DFT results

RPBE + a wind-force scattering model predicts that the hop of a single Mg impurity into an adjacent Rh vacancy in Rh in Fm-3m, no. 225 (jump vector (0, 0.5, 0.5) in fractional coordinates, jump length 2.69 Å) (remark: the same calculation in r2SCAN missed its lab check; its sign is often wrong in transition metals) has a wind effective charge–resistivity product K for current along the hop direction (negative if the atom is pushed with the electrons) of 27 μΩ·cm. LAK + a wind-force scattering model predicts that a single Al self-diffusion hop by the vacancy mechanism in Al6Re in Cmcm, no. 63 (2.69 Å hop between equivalent Al(8f) sites, fractional vector (0, 0, 0.3)) (remark: the same calculation in r2SCAN missed its lab check; the calculated sign isn't robust; its sign is often wrong in transition metals) has a wind effective charge–resistivity product K for current along the hop direction (negative if the atom is pushed with the electrons) of 18 μΩ·cm. RPBE + a wind-force scattering model gives the hop of a single Ge impurity into an adjacent Au vacancy in Au in Fm-3m, no. 225 (jump vector (0, 0.5, 0.5) in fractional coordinates, jump length 2.92 Å) (remark: the same calculation in r2SCAN missed its lab check) a wind effective charge–resistivity product K for current along the hop direction (negative if the atom is pushed with the electrons) of -404 μΩ·cm. LAK + a wind-force scattering model predicts that the hop of a single Sb impurity into an adjacent Ru vacancy in Ru in P6_3/mmc, no. 194 (jump vector (0.33, 0.67, 0.5) in fractional coordinates, jump length 2.64 Å) (remark: the same calculation in r2SCAN missed its lab check; its sign is often wrong in transition metals) has a wind effective charge–resistivity product K for current along the hop direction (negative if the atom is pushed with the electrons) of 109 μΩ·cm. PBEsol + a wind-force scattering model gives a single Zr self-diffusion hop by the vacancy mechanism in ZrSi2 in Cmcm, no. 63 (jump vector (-1, 0, 0) in fractional coordinates, jump length 3.69 Å) (remark: the same calculation in r2SCAN missed its lab check; its sign is often wrong in transition metals) a wind effective charge–resistivity product K for current along the hop direction (negative if the atom is pushed with the electrons) of -239 μΩ·cm. RPBE + a wind-force scattering model gives the hop of a single Pd impurity into an adjacent Ag vacancy in Ag in Fm-3m, no. 225 (jump vector (0, 0.5, 0.5) in fractional coordinates, jump length 2.9 Å) (remark: the same calculation in r2SCAN missed its lab check) a wind effective charge–resistivity product K for current along the hop direction (negative if the atom is pushed with the electrons) of -106 μΩ·cm. r²SCAN + a wind-force scattering model predicts that a single Al self-diffusion hop by the vacancy mechanism in Al2Ti in Cmmm, no. 65 (2b-to-4j atomic jump on the aluminum sublattice, length 2.88 Å, vector (0, -0.17, 0.5) in units of the cell vectors, axes chosen so that a < b) (remark: this method missed its lab check; the scattering model may not suit this case; its sign is often wrong in transition metals) has a wind effective charge–resistivity product K for current along the hop direction (negative if the atom is pushed with the electrons) of -53 μΩ·cm, a wind-force coefficient for electromigration, K = ρZ*_wind, with j ∥ b (negative = force in the direction of electron flow) of -101 μΩ·cm and a product of resistivity and wind effective charge number, K, current along the c axis (negative if the atom is pushed with the electrons) of -2 μΩ·cm. RPBE + a wind-force scattering model gives the hop of a single W impurity into an adjacent Al vacancy in Al in Fm-3m, no. 225 (jump vector (0, 0.5, 0.5) in fractional coordinates, jump length 2.83 Å) (remark: the same calculation in r2SCAN missed its lab check) a wind effective charge–resistivity product K for current along the hop direction (negative if the atom is pushed with the electrons) of -1511 μΩ·cm. PBEsol + a wind-force scattering model predicts that the hop of a single Cr impurity into an adjacent Ir vacancy in Ir in Fm-3m, no. 225 (jump vector (0, 0.5, 0.5) in fractional coordinates, jump length 2.72 Å) (remark: the same calculation in r2SCAN missed its lab check; the calculated sign isn't robust; its sign is often wrong in transition metals) has a wind effective charge–resistivity product K for current along the hop direction (negative if the atom is pushed with the electrons) of 32 μΩ·cm. PBEsol + a wind-force scattering model predicts that the hop of a single Ag impurity into an adjacent Cu vacancy in Cu in Fm-3m, no. 225 (jump vector (0, 0.5, 0.5) in fractional coordinates, jump length 2.53 Å) (remark: the same calculation in r2SCAN missed its lab check) has a wind effective charge–resistivity product K for current along the hop direction (negative if the atom is pushed with the electrons) of -46 μΩ·cm. RPBE + a wind-force scattering model predicts that the hop of a single Sn impurity into an adjacent W vacancy in W in Im-3m, no. 229 (jump vector (0.5, 0.5, 0.5) in fractional coordinates, jump length 2.74 Å) (remark: the same calculation in r2SCAN missed its lab check; its sign is often wrong in transition metals) has a wind effective charge–resistivity product K for current along the hop direction (negative if the atom is pushed with the electrons) of 42 μΩ·cm. RPBE + a wind-force scattering model gives the hop of a single Cu impurity into an adjacent Ta vacancy in Ta in Im-3m, no. 229 (jump vector (0.5, 0.5, 0.5) in fractional coordinates, jump length 2.86 Å) (remark: the same calculation in r2SCAN missed its lab check; its sign is often wrong in transition metals) a wind effective charge–resistivity product K for current along the hop direction (negative if the atom is pushed with the electrons) of 55 μΩ·cm.